crystal & system & method & remark & result \\
\hline
amorphous Ta$_2$O$_5$ with 4.7 OH/nm² & reaction O-Zr(C5H5)(NMe2)2* + H2O → O-Zr(C5H5)(NMe2)(OH)* + HNMe2 (co-reactant's ligand exchange; following O-H* + ZrCp(NMe2)3 → O-Zr(C5H5)(NMe2)2* + HNMe2; the grafted Zr is bonded to one O of the surface; one surface proton has also moved), 1.27 nm² cell & ωB97M-V//r²SCAN+rVV10 & r2SCAN+rVV10 missed its lab check on barriers; a barrierless path may exist; a lower path may exist; one patch of a glass that a learned potential made; the starting surface has a lower form & activation energy referenced to an intermediate 0.62 eV; transition-state energy relative to the separated reactants -0.67 eV \\
SiO$_2$(0001) (α-quartz, 9.7 geminal SiOH/nm²) & etch step (*O)SiF3 + PF3(g) → *OPF2 + SiF4(g) (PF3 breaking the last Si-O back bond; once the site has reacted with 1 HF), 1.44 nm² cell & rev-vdW-DF2//r²SCAN+rVV10 & r2SCAN+rVV10 missed its lab check on barriers & activation energy from the adsorbed state 2.33 eV; transition-state energy relative to the separated reactants 2.17 eV; reverse activation energy relative to the adsorbed products 2.07 eV; effective barrier (largest energy rise from an earlier to a later state along the pathway, including desorption) 2.33 eV \\